DFT results

Crystal & Symmetry & Functional & Remark & Result \\
\hline
YGe & Pnma & DFT (r2SCAN) & metallic, and in good metals electrons carry most of the heat & ratio of bulk to shear moduli (K/G) 1.38; speed of sound (longitudinal) 5.34 km s⁻¹; shear-wave speed c$_s$ 3.24 km s⁻¹; mean sound velocity v$_m$ 3.58 km s⁻¹; T$_D$ 377 K; glass limit of κ$_{lat}$ 0.82 W/(m·K) \\
BiSc$_2$NbO$_8$ & #65 & DFT (r2SCAN) & - & minimum Nb–O interatomic distance 1.97 Å; minimum Bi–O interatomic distance 2.04 Å; minimum Sc–O interatomic distance 2.08 Å \\
SrCa$_3$Pd$_2$ & #12 & r2SCAN+rVV10 & - & DOS at the Fermi level 0.48 per eV per atom \\
ScGa3N4 & Cm & GW (G0W0@r2SCAN) & - & calculated E$_{gap}$ 3.5 eV \\